| Compound | System | Theory | Remark | A_iso(¹¹⁵In) [MHz] | ¹¹⁵In A-tensor principal value (smallest by absolute value) [MHz] | ¹¹⁵In hyperfine coupling tensor principal component (intermediate in magnitude) [MHz] | ¹¹⁵In A-tensor principal value (largest by absolute value) [MHz] |
|---|---|---|---|---|---|---|---|
| low-density amorphous InGaZnO4 (5.53 g/cm³) | In atom (neighbours O at 2.09, 2.09, 2.12, 2.13 and 2.30 Å; nearest metal Zn at 3.06 Å; 4.6 Å from the defect) at an O vacancy (charge +1; the missing O was bonded to 2 In, 1 Ga and 1 Zn; nearest metals Zn at 1.7 Å, Ga at 1.9 Å, In at 2.3 Å, In at 2.7 Å and Zn at 3.8 Å) | LAK on r²SCAN geometries | not checked against measurements; a learned potential made the glass; the isotropic part lacks core polarization; this form is never the stable one in HSE06 | 51.3 | 50.1 | 50.5 | 53.5 |